Simulation summary

0.5 ML O(3-fold hollow)/Mo(110)-(2×1), Cl atom (bonded to 3 Mo of the surface) of reacted HCl (split into Cl (on Mo) and H (on Mo)), 0.89 nm⁻² coverage by r2SCAN+rVV10 (remark: other products may be lower) => shortest Cl–Mo bond length to the surface 2.49 Å, largest Cl(adsorbate)–Mo(surface) bond distance 2.61 Å, height above the topmost non-hydrogen atom of the adsorbate-free surface 0.8 Å